Simulation summary

barium diselenide (space group P63/mmc) | the Bethe-Salpeter equation (on r²SCAN's bands) | binding energy of the lowest singlet exciton by the Bethe-Salpeter equation: 0.894 eV | height of the lowest singlet exciton above the lowest triplet: 478.2 meV
MgSiF6 (space group P312) | the Bethe-Salpeter equation (on r²SCAN's bands) | binding energy of the lowest singlet exciton by the Bethe-Salpeter equation: 1.844 eV | height of the first bright exciton above the lowest singlet: 0.000 meV | total oscillator strength of the first bright exciton: 0.14 per nm³ | best-polarised oscillator strength of the first bright exciton: 0.2 per nm³ | height of the lowest singlet exciton above the lowest triplet: 324.0 meV
Na4NbS2F3 (space group R3m) | the Bethe-Salpeter equation (on r²SCAN's bands) | binding energy of the lowest singlet exciton by the Bethe-Salpeter equation: 0.240 eV
lithium beryllium phosphate (space group I-4) | the Bethe-Salpeter equation (on r²SCAN's bands) | binding energy of the lowest singlet exciton by the Bethe-Salpeter equation: 1.537 eV | height of the first bright exciton above the lowest singlet: 0.000 meV | separation of the lowest singlet from the first that isn't dark: 0.000 meV | total oscillator strength of the first bright exciton: 0.66 per nm³ | best-polarised oscillator strength of the first bright exciton: 1.0 per nm³ | height of the lowest singlet exciton above the lowest triplet: 354.0 meV
Ba3Lu4O9 (space group R3) | the Bethe-Salpeter equation (on r²SCAN's bands) | binding energy of the lowest singlet exciton by the Bethe-Salpeter equation: 0.445 eV | separation of the lowest singlet from the first that isn't dark: 0.000 meV
cotunnite-type barium fluoride, gap: HSE06 | the Bethe-Salpeter equation (on r²SCAN's bands) | binding energy of the lowest singlet exciton by the Bethe-Salpeter equation: 1.200 eV
aluminum phosphate (space group Cc) | the Bethe-Salpeter equation (on r²SCAN's bands) | binding energy of the lowest singlet exciton by the Bethe-Salpeter equation: 1.278 eV | height of the lowest singlet exciton above the lowest triplet: 173.8 meV
lithium metasilicate (space group C2221), gap: HSE06 | the Bethe-Salpeter equation (on r²SCAN's bands) | binding energy of the lowest singlet exciton by the Bethe-Salpeter equation: 1.095 eV | height of the first bright exciton above the lowest singlet: 0.000 meV | total oscillator strength of the first bright exciton: 0.33 per nm³ | best-polarised oscillator strength of the first bright exciton: 1.0 per nm³ | height of the lowest singlet exciton above the lowest triplet: 194.4 meV
Cs3OCl (space group Cmcm), gap: HSE06 | the Bethe-Salpeter equation (on r²SCAN's bands) | binding energy of the lowest singlet exciton by the Bethe-Salpeter equation: 0.628 eV | height of the lowest singlet exciton above the lowest triplet: 17.4 meV
sodium yttrium carbonate (space group R-3c), gap: HSE06 | the Bethe-Salpeter equation (on r²SCAN's bands) | binding energy of the lowest singlet exciton by the Bethe-Salpeter equation: 2.792 eV | height of the first bright exciton above the lowest singlet: 1291 meV | total oscillator strength of the first bright exciton: 1.30 per nm³ | best-polarised oscillator strength of the first bright exciton: 1.9 per nm³ | height of the lowest singlet exciton above the lowest triplet: 272.3 meV
Y(OH)2F (space group P-1), gap: HSE06 | the Bethe-Salpeter equation (on r²SCAN's bands) | binding energy of the lowest singlet exciton by the Bethe-Salpeter equation: 1.365 eV | height of the first bright exciton above the lowest singlet: 159 meV | total oscillator strength of the first bright exciton: 1.50 per nm³ | best-polarised oscillator strength of the first bright exciton: 4.5 per nm³ | height of the lowest singlet exciton above the lowest triplet: 63.5 meV
BaB2O3F2 (space group P31m) | the Bethe-Salpeter equation (on r²SCAN's bands) | binding energy of the lowest singlet exciton by the Bethe-Salpeter equation: 1.215 eV | height of the first bright exciton above the lowest singlet: 178 meV | total oscillator strength of the first bright exciton: 0.87 per nm³ | height of the lowest singlet exciton above the lowest triplet: 16.4 meV
hieratite (potassium hexafluorosilicate) | the Bethe-Salpeter equation (on r²SCAN's bands) | binding energy of the lowest singlet exciton by the Bethe-Salpeter equation: 2.012 eV | height of the first bright exciton above the lowest singlet: 711 meV | total oscillator strength of the first bright exciton: 10.70 per nm³ | best-polarised oscillator strength of the first bright exciton: 10.7 per nm³ | height of the lowest singlet exciton above the lowest triplet: 251.7 meV
cadmium disulfate (space group P21), gap: HSE06 | the Bethe-Salpeter equation (on r²SCAN's bands) | binding energy of the lowest singlet exciton by the Bethe-Salpeter equation: 1.252 eV | height of the lowest singlet exciton above the lowest triplet: 199.7 meV
CdSb2O6 (space group P-31m), gap: HSE06 | the Bethe-Salpeter equation (on r²SCAN's bands) | binding energy of the lowest singlet exciton by the Bethe-Salpeter equation: 0.273 eV | height of the first bright exciton above the lowest singlet: 0.000 meV
lithium triborate (space group C2) | the Bethe-Salpeter equation (on r²SCAN's bands) | binding energy of the lowest singlet exciton by the Bethe-Salpeter equation: 1.118 eV | height of the first bright exciton above the lowest singlet: 0.000 meV | total oscillator strength of the first bright exciton: 0.54 per nm³ | best-polarised oscillator strength of the first bright exciton: 1.6 per nm³ | height of the lowest singlet exciton above the lowest triplet: 119.0 meV
PbPtF6 (space group R-3), gap: HSE06 | the Bethe-Salpeter equation (on r²SCAN's bands) | binding energy of the lowest singlet exciton by the Bethe-Salpeter equation: 3.041 eV | height of the first bright exciton above the lowest singlet: 2389 meV | total oscillator strength of the first bright exciton: 0.18 per nm³ | best-polarised oscillator strength of the first bright exciton: 0.3 per nm³ | height of the lowest singlet exciton above the lowest triplet: 510.8 meV
Cs2ZrF6 (space group P63mc), gap: HSE06 | the Bethe-Salpeter equation (on r²SCAN's bands) | binding energy of the lowest singlet exciton by the Bethe-Salpeter equation: 3.641 eV | height of the first bright exciton above the lowest singlet: 299 meV | total oscillator strength of the first bright exciton: 0.13 per nm³ | best-polarised oscillator strength of the first bright exciton: 0.2 per nm³ | height of the lowest singlet exciton above the lowest triplet: 299.4 meV
Cs2CdIBr3 (space group P21/m), gap: HSE06 | the Bethe-Salpeter equation (on r²SCAN's bands) | binding energy of the lowest singlet exciton by the Bethe-Salpeter equation: 0.897 eV | height of the first bright exciton above the lowest singlet: 0.000 meV | separation of the lowest singlet from the first that isn't dark: 0.000 meV | total oscillator strength of the first bright exciton: 0.66 per nm³ | best-polarised oscillator strength of the first bright exciton: 2.0 per nm³ | height of the lowest singlet exciton above the lowest triplet: 306.6 meV
Li2Ba2BeSi5O14 (space group C2), gap: G0W0 | the Bethe-Salpeter equation (on r²SCAN's bands) | binding energy of the lowest singlet exciton by the Bethe-Salpeter equation: 0.829 eV | total oscillator strength of the first bright exciton: 0.32 per nm³ | best-polarised oscillator strength of the first bright exciton: 1.0 per nm³ | height of the lowest singlet exciton above the lowest triplet: 131.1 meV
lithium tetrafluoroborate (space group I-4) | the Bethe-Salpeter equation (on r²SCAN's bands) | binding energy of the lowest singlet exciton by the Bethe-Salpeter equation: 2.799 eV | height of the first bright exciton above the lowest singlet: 860 meV | total oscillator strength of the first bright exciton: 2.76 per nm³ | best-polarised oscillator strength of the first bright exciton: 8.3 per nm³
Hf2TiO6 (space group P21/c) | the Bethe-Salpeter equation (on r²SCAN's bands) | binding energy of the lowest singlet exciton by the Bethe-Salpeter equation: 0.864 eV | height of the first bright exciton above the lowest singlet: 252 meV | separation of the lowest singlet from the first that isn't dark: 40 meV | total oscillator strength of the first bright exciton: 0.35 per nm³ | best-polarised oscillator strength of the first bright exciton: 1.1 per nm³ | height of the lowest singlet exciton above the lowest triplet: 52.7 meV
Cs2P3 (space group R-3c), gap: HSE06 | the Bethe-Salpeter equation (on r²SCAN's bands) | binding energy of the lowest singlet exciton by the Bethe-Salpeter equation: 0.462 eV | height of the lowest singlet exciton above the lowest triplet: 616.9 meV
low-temperature LiGaSi2O6 clinopyroxene | the Bethe-Salpeter equation (on r²SCAN's bands) | binding energy of the lowest singlet exciton by the Bethe-Salpeter equation: 0.641 eV | height of the first bright exciton above the lowest singlet: 90 meV | separation of the lowest singlet from the first that isn't dark: 90 meV | total oscillator strength of the first bright exciton: 0.35 per nm³ | best-polarised oscillator strength of the first bright exciton: 1.0 per nm³ | height of the lowest singlet exciton above the lowest triplet: 110.5 meV